Computed values

We ran r2SCAN meta-GGA on Sr2ZnS3 (strontium zinc sulfide) (Pnma, No. 62) and found that its electron effective mass for density of states calculations is 0.53 m₀, its NC (300 K) is 9.8e+18 cm⁻³, its ΔE to next CB is 0.05 eV, its hole eff. mass is 1.3 m₀, its hole density-of-states effective mass is 1.7 m₀ and its Nv at 300 K is 5.5e+19 cm⁻³. When SrSnSe2 (strontium tin selenide) (Pmc21, No. 26) is calculated with r2SCAN+rVV10, the electron effective mass for density of states calculations is 0.22 m₀, the NC (300 K) is 2.7e+18 cm⁻³, the ΔE to next CB is 0.35 eV, the hole eff. mass is 0.35 m₀, the hole density-of-states effective mass is 0.33 m₀ and the Nv at 300 K is 4.8e+18 cm⁻³. We ran r2SCAN+rVV10 on Ga2PaBr6 (gallium protactinium bromide) (R-3, No. 148) and found that its electron effective mass for density of states calculations is 8.2 m₀, its NC (300 K) is 5.9e+20 cm⁻³, its spacing of the two lowest conduction bands in the spin channel of the CBM is 0.00 eV, its ΔE from CBM to opposite-spin CBM is 0.44 eV, its hole density-of-states effective mass is 12 m₀ and its Nv at 300 K is 1.1e+21 cm⁻³. When KCaGeBr5 (C2/c, No. 15) is calculated with r2SCAN+rVV10, the electron effective mass for density of states calculations is 2.6 m₀, the NC (300 K) is 1.1e+20 cm⁻³, the ΔE to next CB is 0.06 eV, the hole eff. mass is 1.2 m₀, the hole density-of-states effective mass is 3.5 m₀ and the Nv at 300 K is 1.7e+20 cm⁻³.